Formula & System & Method & Remark & Energy (enthalpy) relative to AbBcA BaCcB stacking [meV per unit cell] & Interlayer distance between facing atomic planes [angstrom] \\
\hline
bilayer of α-In2Se3-type In2S3 (fourfold side up) on α-In2Se3-type In2S3 (fourfold side down) midway between AbBcA BaCcB and AbBcA CbAaC stacking & P = 2 GPa along the layer normal, ABC notation starting at the bottom, uppercase for anion sites & r²SCAN+rVV10 & not checked against measurements; a layer's own planes slip at some shifts, so it may keep its form only by symmetry & 43.04 & 2.845 \\